DFT results

Compound, System, Functional, Remark, ZPE correction to ED [eV]
an extra O atom in amorphous W2C, mean over cells, r²SCAN, "not checked against measurements; an unconverged hop may be higher; a most stable site has a host atom moved to another place, and a lower one may have been missed; a learned potential made the glass", -0.01
added nitrogen atom in amorphous Ta50N32O18, mean over cells, r²SCAN, "not checked against measurements; a site's energy may be too low, if the glass itself settled; a most stable site has a host atom moved to another place, and a lower one may have been missed; a cell of the glass isn't fully settled; the settled glass's own saddles weren't calculated, which makes the barrier unsure; an unconverged hop may be higher; exchange with the host's own atoms wasn't searched, and may be easier; a learned potential made the glass", -0.01